DFT results

W2SeSO8 [Cm] by HSE06 hybrid DFT → volume 13.3 Å³/atom
tetragonal AlBP$_2$ [P-4m2, tetragonal] by TPSSh → volume 15.9 Å³/atom
tetragonal magnesium indium telluride (MgIn$_2$Te$_4$) [P-42m, tetragonal] by RS-DDH+SOC → calculated band gap 1.41 eV
tetragonal ScAgGa$_2$ [P4/mmm, tetragonal] by HSE06 hybrid DFT (remark: without LO-TO splitting) → top optical phonon 240 cm-1
ZrSn3S7Se [P3m1], +2.25% shear strain between [11-20] and [1-100] by r2SCAN+D3(BJ) → energy relative to the unstrained cell 1.861 meV/atom, shear stress 1.136 GPa
trigonal In$_7$Pb$_2$ [P-31m, trigonal] by HSE12s → calculated band gap 0.00 eV
tetragonal Zr$_4$MoAl$_3$ [I4/mmm, tetragonal] by r2SCAN meta-GGA → volume 19.1 Å³/atom
cubic Pt$_3$Rh [Pm-3m, cubic], under 2 GPa by PET-OMAD-S (machine-learned potential) → lowest optical phonon at the zone centre (negative if imaginary) 136.4 cm⁻¹
orthorhombic MoCo$_2$ [Immm, orthorhombic], (001) biaxial strain, ε = +3% by r2SCAN+rVV10 → net moment 0.86 μB/atom
BaSiF6 [R-3m] by B3LYP → calculated band gap 10.38 eV
trigonal lanthanum oxytelluride (La$_2$O$_2$Te) [P-3m1, trigonal] by HSE06 hybrid DFT → calculated smallest direct gap 2.142 eV, hole mass (harmonic mean over directions) 0.499 m_e
tetragonal Zr$_2$AuAs$_4$ [P-4m2, tetragonal] by DFT-LDA → energy of formation -0.74 eV/atom
monoclinic AcInTe$_2$ [P2$_1$/m, monoclinic] by GGA-PBEsol → highest zone-centre vibration of the computed cell 149.2 cm⁻¹
tetragonal InBiV$_2$O$_8$ [I-4m2, tetragonal] by mBEEF → energy of formation -2.12 eV/atom
Li2MgZnN2 [R3m], +3% shear strain between [11-20] and [1-100] by DSH → calculated smallest direct gap 3.100 eV
K2NaLiZn2Te4 [C222] by GGA-PBEsol → volume 29.0 Å³/atom
WPdNi4 [F-43m] by GGA-PBEsol → lowest optical phonon at the zone centre (negative if imaginary) 104.0 cm⁻¹
cubic Ca$_2$AuCu [Fm-3m, cubic] by r2SCAN meta-GGA → phonon-limited resistivity at 300 K 12.9 μΩ cm
hexagonal CdCu [P-6m2, hexagonal], in the AuCu lattice by DFT-LDA → calculated band gap 0.00 eV
rhombohedral In$_2$Ga$_3$P$_4$Sb [R3m, rhombohedral], +1.6% (0001) biaxial strain, out-of-plane dimension fixed by SOGGA → energy relative to the unstrained cell 5.848 meV/atom, mean in-plane stress, positive in tension 2.509 GPa
orthorhombic VNi$_5$ [Cmmm, orthorhombic] by GGA-PBEsol → elastic Debye temperature 521.9 K
tetragonal Ag$_2$ZnSiSe$_4$ [I-4, tetragonal] by r2SCAN meta-GGA → energy of formation -0.47 eV/atom
tetragonal KRbCa$_2$AsSb [P4mm, tetragonal] by GGA-PBEsol → mean electron mass 0.23 m_e
tetragonal Ta$_8$Al [I4/mmm, tetragonal], +1% (001) biaxial strain, out-of-plane dimension fixed by PET-OMAD-S (machine-learned potential) → energy relative to the unstrained cell 3.994 meV/atom, mean in-plane stress, positive in tension 3.580 GPa